First-principles data

Q: What does HSE06 give for RuH(110) (Fm-3m, No. 225) (11.2 Å slab) (remark: doubtful: it includes the strain energy of another functional's geometry)?
A: The surface energy σ is 2.49 J/m2.

Task: estimate the HSEsol result for Cu2Al2S3Se (C2).
Answer: calculated widest band gap in the vicinity of the Fermi level 2.785 eV and calculated E_LUMO − E_HOMO 2.785 eV

Q: What does MACE-MPA-0 (machine-learned potential) give for Ca2LuSbO6 (R-3, No. 148) (remark: without LO-TO splitting)?
A: The highest Γ-point phonon frequency is 711 cm^-1.

Task: estimate the HSE06 result for Sn on the Sb site (Sn_Sb) in VSbO5 (C2/c, No. 15) (1-in-4 replacement).
Answer: calculated widest band gap in the vicinity of the Fermi level 2.713 eV, calculated E_LUMO − E_HOMO 0.274 eV, total spin moment ms of the cell 1 Bohr magnetons and largest local magnetic moment (spin contribution) 0.388 Bohr magnetons

Q: What does r²SCAN give for Pb4Sn2Se3Te3 (P1)?
A: The lattice constant a is 4.457 Å, the b-axis lattice constant is 7.829 Å and the cell parameter along the c axis is 11.84 Å.

Q: What does r²SCAN give for Ge on the C site (Ge_C) in Si2C (I41/amd, No. 141) (1-in-10 replacement)?
A: The mean density of states in a window of roughly ±0.4 eV centred on EF is 0.105 states/eV per atom.

Q: What does LDA give for As substituting for Bi in FeBi2O6 (P42/mnm) (1 in 8)?
A: The mean density of states in a window of roughly ±0.4 eV centred on EF is 0.346 states/eV per atom, the spin polarization near the Fermi level is 2.93 %, the total spin moment ms of the cell is 15.58 Bohr magnetons and the largest local magnetic moment (spin contribution) is 3.405 Bohr magnetons.

Q: What does HSE06 give for Se on the O site (Se_O) in SrB2MnO6 (R-3, No. 148) (1-in-24 replacement)?
A: The energy of substitution is 4.74 eV.

Q: What does PET-OMAD-S (machine-learned potential) give for Ga on the Zn site (Ga_Zn) in BaAg2Zn2 (I4/mmm, No. 139) (1-in-10 replacement)?
A: The energy of substitution is -0.33 eV.

Task: estimate the r²SCAN result for La2NSeF(110) (C2/m, No. 12) (11.4 Å slab).
Answer: ionisation energy 4.65 eV

Q: What does r²SCAN give for Bi on the Sn site (Bi_Sn) (site 1 of 4) in NiAg11Sn4 (Pmm2, No. 25) (1-in-8 replacement)?
A: The lattice constant a is 4.751 Å, the b-axis lattice constant is 5.932 Å, the cell parameter along the c axis is 10.55 Å, the average distance from the dopant site to its 12 nearest neighbors is 3.077 Å and the change in cell volume per atom is 1.597 %.

Q: What does PBEsol give for Si on the Ga site (Si_Ga) (site 3 of 3) in InGa5As6 (P-4m2, No. 115) (1-in-20 replacement)?
A: The energy of substitution is 1.14 eV.

Task: estimate the r²SCAN result for a neutral C vacancy (site 4 of 4) in Ge7SiC4 (P3m1) (36-atom cell).
Answer: largest atomic shift in the host crystal 0.249 Å

Q: What does HSE06 give for Nb6WPt(100) (I4/mmm, No. 139) (6.9 Å slab)?
A: The work function Φ is 4.44 eV.

Task: estimate the HSE06 result for P substituting for O (3-fold site) in Hf3TiO8 (P-43m) (1 in 16) (remark: doubtful: it includes the strain energy of another functional's geometry).
Answer: energy of substitution 8.59 eV

Q: What does PBEsol give for CaRhBi(010) (Pnma, No. 62) (9.3 Å slab)?
A: The surface energy σ is 0.85 J/m2.

Task: estimate the r²SCAN+SOC result for a neutral Pt vacancy (next to 6 La and 1 Ru) in La6RuPt2Pd (R3) (30-atom cell, from the pure elements) (remark: doubtful: it includes the strain energy of another functional's geometry).
Answer: formation energy E_f 2.42 eV

Task: estimate the MACE-MPA-0 (machine-learned potential) result for C on the O site (C_O) (next to 2 Ta) in Sr2TaNb4O9 (P4/mmm, No. 123) (1-in-18 replacement).
Answer: energy of substitution 5.10 eV

Q: What does PBEsol give for Sc2TiMnSi2 (P-4m2)?
A: The lattice constant a is 3.723 Å and the cell parameter along the c axis is 7.023 Å.

Task: estimate the LDA result for a 2D sheet of WMoS3Se (Cm, No. 8) (1 monolayer) (remark: doubtful).
Answer: electron affinity χ 4.52 eV

Task: estimate the PBEsol result for Te substituting for I in Mo3S3I (R-3) (1 in 4).
Answer: mean density of states in a window of roughly ±0.4 eV centred on EF 0.501 states/eV per atom

Q: What does rVV10 give for a 2D sheet of ordered Hf0.8Zr0.2Se2 (C2/m, No. 12) (1 monolayer)?
A: The enthalpy of formation is -1.19 eV/atom.

Task: estimate the r²SCAN result for CsPbAs (R3m, No. 160) (remark: doubtful: two programs disagree under PBEsol).
Answer: effective mass of electrons 0.63 m_e

Task: estimate the PBE0 result for BaCuCrS3 (P21/m, No. 11).
Answer: calculated band gap 2.01 eV